Simulation summary

Crystal, Case, Method, Remark, Bader charge per area on the lower Mo (positive = electron loss) [e/nm²], net Bader charge per area of the upper Mo3Al [e/nm²]
bcc Mo(110) / Mo-terminated A15 Mo3Al(001) junction, "ordered bottom → top, 14:4 lateral supercell, strained ≤2.3%, close-packed directions in parallel", DFT (r2SCAN), an idealized interface; a lower structure may exist, -1.5, 1.5